DFT results

Nb3Mo3CuAl in R3, +2.4% shear strain between [11-20] and [0001] by PBEsol -> average nearest-neighbour interatomic distance 2.552 angstrom, min. Mo–1NN distance 2.464 angstrom, longest Mo bond length in the first coordination shell 3.141 angstrom
GaSc4N5 in I4/m by optB88-vdW -> calculated E_g^dir 1.474 eV
Ta2CrC3 in Immm by MACE-MPA-0 (machine-learned potential) -> atomic volume 10.4 Å³ per atom
ilmenite TiFeO3 in R-3, +2% biaxial strain in the (0001) plane by PBE -> density of electronic states g(E) within roughly 0.2 eV on either side of the Fermi level 0.409 states/eV per atom, spin polarisation in the vicinity of the Fermi level -100 %, largest atomic spin magnetic moment 3.541 μB, strain energy 7.952 meV/atom, mean in-plane stress σ_∥ (positive = tensile) 6.451 GPa; vs experimental value: unstrained TiFeO3 (ilmenite, R-3): ordered moment = 4 μB (for Fe)
PbSiGe2 in P-4m2 by PET-OMat-S (machine-learned potential) -> Voigt–Reuss–Hill shear modulus 24.75 GPa, Young's modulus (Voigt–Reuss–Hill average) 63.43 GPa, Poisson's ratio ν_H in the Hill approximation 0.282, v_L (polycrystal) 3.740 km s⁻¹, aggregate shear-wave velocity V_S 2.062 km s⁻¹, Debye temperature Θ_D from the average sound velocity 227.7 K
NiSe in P4/nmm by r²SCAN+rVV10 -> enthalpy of formation -0.25 eV per atom; vs experimental value: NiSe (phase not stated): formation enthalpy = -14.1 kcal/mol, or -0.306 eV/atom (298 K)
VNbO4 in Cmmm, +2% biaxial strain in the (100) plane by LAK -> density of electronic states g(E) within roughly 0.2 eV on either side of the Fermi level 0.459 states/eV per atom, spin polarisation in the vicinity of the Fermi level 98.76 %, largest atomic spin magnetic moment 1.800 μB
Hf3ZrO8 in P-1, P-1 site ordering, fraction of unlike pairs = 41% by PBEsol -> crystal density 9.181 g cm⁻³, average nearest-neighbour interatomic distance 2.069 angstrom, a-axis length 6.679 angstrom, lattice parameter b 7.252 angstrom, unit-cell edge length c 7.262 angstrom
CdZnGa4O8 in F-43m by PBEsol -> static ε_r 11.6
AlMoC in P31m by PET-MAD-S 1.6 (machine-learned potential) -> bulk modulus B 201 GPa
Hg2NiF4 in Imma by PBE+U -> largest atomic spin magnetic moment 1.830 μB
KSbO3 in R-3 by PBE0@PBE -> calculated band-gap energy 4.94 eV
CsSnClI2 in Pmmm, [010] axis strained uniaxially by -0.5% by revPBE -> atomic volume 46.8 Å³ per atom
CdSnO3 in R32 by HSE06 -> calculated band-gap energy 2.07 eV; vs experimental value: CdSnO3 (perovskite): band gap = 3.0 eV
VSiC2 in P63mc by PBE -> enthalpy of formation 0.08 eV per atom
cubic LaAlO3, +0.75% [110]/[001] shear strain by PBE0@PBE -> calculated band-gap energy 5.78 eV; vs experimental value: unstrained LaAlO3 (perovskite): band gap = 5.6 eV (d-state bandgap)